According to r2SCAN+U, Ba2NdMoO6 (C2/m, no. 12) has an E(VB) − E(VB−1) in the spin channel of the valence-band maximum of 1.70 eV. According to r2SCAN+rVV10, Cs2ZnCrS4 (Fddd, no. 70) has an E(VB) − E(VB−1) in the spin channel of the valence-band maximum of 0.00 eV. At the r2SCAN+U level, Cs2Fe2O(PO4)2 (P-1, no. 2) shows an E(VB) − E(VB−1) in the spin channel of the valence-band maximum of 0.01 eV. At the r2SCAN+rVV10 level, Fr2VS2 (Ibam, no. 72) shows an E(VB) − E(VB−1) in the spin channel of the valence-band maximum of 0.00 eV. According to r2SCAN+rVV10, (NH4)2ReI6 (P4/mnc, no. 128) has an E(VB) − E(VB−1) in the spin channel of the valence-band maximum of 0.15 eV. According to r2SCAN+U, PbCrSbO6 (P-31c, no. 163) has an E(VB) − E(VB−1) in the spin channel of the valence-band maximum of 0.00 eV. At the r2SCAN+U level, K2TlNiF6 (R-3, no. 148) shows an E(VB) − E(VB−1) in the spin channel of the valence-band maximum of 0.36 eV. According to r²SCAN, Rb3ReF8 (P6_3mc, no. 186) has an E(VB) − E(VB−1) in the spin channel of the valence-band maximum of 0.00 eV and an energy separation between the spin-up and spin-down valence-band maxima of 1.08 eV.